Formula, Space group, System, Theory, Remark, Result, experiment
NbAu, Cmme, -, DFT (PBEsol), without LO-TO splitting, highest optical phonon frequency at Γ 241 cm^-1, -
SnZrO3, P4mm, -, DFT (PBEsol), doubtful, average nearest-neighbor distance for zirconium atoms 1.940 Å, -
FeSi-type ruthenium monosilicide, P2_13, "Br-on-Ru substitution, 1 in 16", PET-OMAD-S (machine-learned potential), -, substitutional energy 4.55 eV, -
KBiTe2, R-3m, -, TM, -, calculated Eg^dir 1.444 eV, -
TaNb2, Cmmm, "neutral H interstitial, 24-atom cell", DFT (r2SCAN), -, greatest distance moved by any host atom 0.075 Å, -
Y2Si2O7, P21/m, "Lu substituting for Y, 1 in 8", vdW-DF2, doubtful: it includes the strain energy of another functional's geometry, substitutional energy 0.49 eV, -
B3 aluminum antimonide, -, "Re-on-Al substitution, 1 in 16", hybrid DFT (HSE06), -, calculated width of the largest electronic gap close to EF 1.248 eV; calculated highest occupied to lowest unoccupied eigenvalue gap 1.248 eV, "undoped AlSb (cubic, F-43m): band gap = 1.62 eV (298 K)"
ZrAuGe2, P4/nmm, -, PET-OMAD-S (machine-learned potential), without LO-TO splitting, highest optical phonon frequency at Γ 218 cm^-1, -
CuCo2Sn2, Pmma, -, DFT (LDA), -, electronic density of states near the Fermi level (within about 0.4 eV) 0.756 states/eV per atom; near-EF spin polarization -3.34 %; maximum site-projected spin moment 0.112 Bohr magnetons, -
TaSn2(0001), P6_222, 4.9 Å film, DFT (r2SCAN), -, WF 4.18 eV, -
PtTe(10-10), P6_3/mmc, 14.6 Å film, DFT (PBEsol), -, electronic density of states near the Fermi level (within about 0.2 eV) 0.551 states/eV per atom, -
Pb4Sn3S5Se2, Cm, "neutral antisite S on the Pb sublattice (site 1 of 4), 42-atom cell, from the pure elements", PET-MAD-S 1.6 (machine-learned potential), -, formation energy E_f 1.64 eV, -